NiMo2S4 (P-3m1), (0001) facet, spin polarization neglected by r2SCAN+rVV10 -> electron work function 4.75 eV
Ti7Sn4 (Pm) by DFT-r2SCAN -> average volume per atom 19.5 Å³/atom
SrAlSiH (P3m1) by a fit to the RPA's screening (on r2SCAN's bands) -> reciprocal screening length 1.19 Å⁻¹
Ni2Zn3Si (Fd-3m) by DFT-r2SCAN -> G 72 GPa, E 186 GPa
CuHg2Te3 (Imm2), (100) surface by r2SCAN+rVV10 -> electron work function 5.31 eV
Ca2Ni3O8 (C2/m) by r2SCAN+rVV10 -> magnetic moment per atom 0.00 μB/atom
Ir5Pt (P4/mmm) by DFT-r2SCAN -> average volume per atom 14.4 Å³/atom
TaS5 (P21/m), (012) facet by r2SCAN+D4 -> surface formation energy 0.12 J/m2
Hf2Be17 (R-3m) by DFT-r2SCAN -> magnetic moment per atom 0.00 μB/atom
Sc3Ir4Ga8 (Fm-3m), (100) facet by DFT-r2SCAN -> surface formation energy 1.57 J/m2
Li2CdSiTe4 (I-4), (100) facet by r2SCAN+rVV10 -> ionisation energy I at the semilocal level 5.49 eV, electron affinity χ from a semilocal functional 3.49 eV
InAl3P4 (P-43m), calcium replacing indium by the study of a defect (r2SCAN, along one configuration coordinate) -> FWHM of the defect emission band at room temperature 0.29 eV, total Huang-Rhys (HR) factor of the defect centre 7.4